We ran harmonic transition-state theory on optB88-vdW//rev-vdW-DF2 on the bond scission of adsorbed CHCHCHCHCC that gives CCHCHCHCC* and H* on rhodium (100) (remark: the same calculation in rev-vdW-DF2 missed its lab check on barriers) and found that its log10 of the forward rate constant in s⁻¹ (200 °C) is 6.9, its log10 of the forward rate constant in s⁻¹ (300 °C) is 8.0, its log10 of the forward rate constant in s⁻¹ (400 °C) is 8.9 and its log10 of the backward rate constant in s⁻¹ (300 °C, per site at unit coverages) is 5.3. When the bond scission of adsorbed CCCH₂CHC(O)O that gives CCCH₂CC(O)O* and H* on iridium (100) is calculated with harmonic transition-state theory on RPBE//rev-vdW-DF2, the log10 of the forward rate constant in s⁻¹ (200 °C) is 11.2, the log10 of the forward rate constant in s⁻¹ (300 °C) is 11.7, the log10 of the forward rate constant in s⁻¹ (400 °C) is 12.1 and the log10 of the backward rate constant in s⁻¹ (300 °C, per site at unit coverages) is 6.6. We ran harmonic transition-state theory on RPBE//rev-vdW-DF2 on the reaction Mo(cyclo[CCHCHCHCH])(Cp)* → Mo(Cp)* + cyclo[CCHCHCHCH]* on Mo(111) (remark: an adsorbate's ring lies on the surface, and has nearly left its metal; the barrier may be far too high, as the path may not begin at the reactant's lowest pose) and found that its log10 of the forward rate constant in s⁻¹ (200 °C) is 2.2, its log10 of the forward rate constant in s⁻¹ (300 °C) is 4.1 and its log10 of the forward rate constant in s⁻¹ (400 °C) is 5.3. We ran harmonic transition-state theory on optB88-vdW//rev-vdW-DF2 on the reaction MoH2Cp2* → MoH2(cyclo[CCHCHCHCH])(Cp)* + H* on Si-terminated tetragonal MoSi2(112) precovered with 19.4 Mo per nm² (1.65 nm² cell) (remark: the same calculation in rev-vdW-DF2 missed its lab check on clean surfaces' barriers; an adsorbate's ring lies on the surface, and has nearly left its metal; an adsorbed state may be short-lived; may be too fast, as any rise to the separated fragments isn't counted) and found that its log10 of the forward rate constant in s⁻¹ (200 °C) is 8.3, its log10 of the forward rate constant in s⁻¹ (300 °C) is 9.0 and its log10 of the forward rate constant in s⁻¹ (400 °C) is 9.6. We ran harmonic transition-state theory on optB88-vdW//rev-vdW-DF2 on the CH₂C(C)C(CH₃)CO* + O* → CHC(C)C(CH₃)CO* + OH* step on the (10-15) surface of Ru (remark: the same calculation in rev-vdW-DF2 missed its lab check on barriers; the barrier may be far too high, as the path may not begin at the reactant's lowest pose) and found that its log10 of the forward rate constant in s⁻¹ (200 °C, per site at unit coverages) is -6.6, its log10 of the forward rate constant in s⁻¹ (300 °C, per site at unit coverages) is -3.2, its log10 of the forward rate constant in s⁻¹ (400 °C, per site at unit coverages) is -0.7 and its log10 of the backward rate constant in s⁻¹ (300 °C, per site at unit coverages) is -0.1. When the reaction Ta(N(CH3)2)5(NH)* + H* → Ta(N(CH3)2)4(NH)* + HN(CH3)2* on N-terminated ε-TaN(10-11) is calculated with harmonic transition-state theory on rev-vdW-DF2 (remark: this method missed its lab check on barriers), the log10 of the forward rate constant in s⁻¹ (200 °C, per site at unit coverages) is -5.6, the log10 of the forward rate constant in s⁻¹ (300 °C, per site at unit coverages) is -2.2, the log10 of the forward rate constant in s⁻¹ (400 °C, per site at unit coverages) is 0.2 and the log10 of the backward rate constant in s⁻¹ (300 °C, per site at unit coverages) is -20.4. We ran harmonic transition-state theory on rev-vdW-DF2 on the reaction Al(C2H5)2(dmap)* → Al(C2H5)(dmap)* + C2H5* on Al-terminated NiAl(100) (dmap: 1-dimethylamino-2-propoxide) (remark: this method missed its lab check on barriers; no saddle was found on the path) and found that its log10 of the forward rate constant in s⁻¹ (200 °C) is 13.0, its log10 of the forward rate constant in s⁻¹ (300 °C) is 13.1, its log10 of the forward rate constant in s⁻¹ (400 °C) is 13.1, its log10 of the backward rate constant in s⁻¹ (300 °C, per site at unit coverages) is 5.7 and its log10 of the reaction probability per collision from the gas (300 °C) is 0.0. When the reaction Al(N(CH3)2)3I* → Al(N(CH3)2)2I* + N(CH3)2* on Al-terminated D023-ZrAl3(110) is calculated with harmonic transition-state theory on r2SCAN+rVV10//rev-vdW-DF2 (remark: the same calculation in rev-vdW-DF2 missed its lab check on barriers), the log10 of the forward rate constant in s⁻¹ (200 °C) is 7.9, the log10 of the forward rate constant in s⁻¹ (300 °C) is 8.5, the log10 of the forward rate constant in s⁻¹ (400 °C) is 9.0 and the log10 of the backward rate constant in s⁻¹ (300 °C, per site at unit coverages) is -3.0. When Ti(HBr)NBr(a) → TiNBr(a) + HBr(a), TiN(100), N/Ti termination is calculated with harmonic transition-state theory on RPBE//rev-vdW-DF2 (remark: freeing the products takes more than this barrier; a reactant or product has no intact minimum), the log10 of the forward rate constant in s⁻¹ (200 °C) is 10.4, the log10 of the forward rate constant in s⁻¹ (300 °C) is 10.9 and the log10 of the forward rate constant in s⁻¹ (400 °C) is 11.2. We ran harmonic transition-state theory on rev-vdW-DF2 on the reaction Co(CH2CHCH2)* → Co* + CH2CHCH2* on Co/Si-terminated CoSi2(110) (remark: this method missed its lab check on barriers) and found that its log10 of the forward rate constant in s⁻¹ (200 °C) is 8.0, its log10 of the forward rate constant in s⁻¹ (300 °C) is 8.9, its log10 of the forward rate constant in s⁻¹ (400 °C) is 9.5 and its log10 of the backward rate constant in s⁻¹ (300 °C, per site at unit coverages) is 5.5. When the surface reaction CH₃CH₂CH₂CH₂_ads → CH₃CH₂CH₂CH_ads + H_ads on RuAl(110), Al/Ru termination is calculated with harmonic transition-state theory on rev-vdW-DF2 (remark: this method missed its lab check on barriers), the log10 of the forward rate constant in s⁻¹ (200 °C) is 11.7, the log10 of the forward rate constant in s⁻¹ (300 °C) is 12.0, the log10 of the forward rate constant in s⁻¹ (400 °C) is 12.2 and the log10 of the backward rate constant in s⁻¹ (300 °C, per site at unit coverages) is 8.7. When CH₃CCHC(CH₂)O* dissociating to CH₃CCHCCH₂* + O* on Al/Cu-terminated θ-CuAl₂(101) is calculated with harmonic transition-state theory on rev-vdW-DF2 (remark: this method missed its lab check on barriers), the log10 of the forward rate constant in s⁻¹ (200 °C) is 8.9, the log10 of the forward rate constant in s⁻¹ (300 °C) is 9.6, the log10 of the forward rate constant in s⁻¹ (400 °C) is 10.2 and the log10 of the backward rate constant in s⁻¹ (300 °C, per site at unit coverages) is 0.9. We ran harmonic transition-state theory on r2SCAN+rVV10//rev-vdW-DF2 on the reaction SiBrN(CH3)2* → SiN(CH3)2* + Br* on Si/Ti-terminated C54-TiSi2(131) (axes a < b < c) (remark: the same calculation in rev-vdW-DF2 missed its lab check on barriers; a pose with a barely broken bond is lower; an earlier saddle may be higher) and found that its log10 of the forward rate constant in s⁻¹ (200 °C) is 11.2, its log10 of the forward rate constant in s⁻¹ (300 °C) is 11.8 and its log10 of the forward rate constant in s⁻¹ (400 °C) is 12.1. We ran harmonic transition-state theory on RPBE//rev-vdW-DF2 on the reaction Rh(C2H4)2* → Rh(C2H4)* + C2H4* on Al/Rh-terminated RhAl(110) precovered with 5.9 AlCl per nm² (1.01 nm² cell) (remark: the barrier may be too high, as the path starts above the reactants' lowest state; the layer rearranges into a higher form than its reference, and a lower one may exist; the barrier may be too low, as DFT didn't follow the whole path) and found that its log10 of the forward rate constant in s⁻¹ (200 °C) is -11.6, its log10 of the forward rate constant in s⁻¹ (300 °C) is -7.2 and its log10 of the forward rate constant in s⁻¹ (400 °C) is -4.2.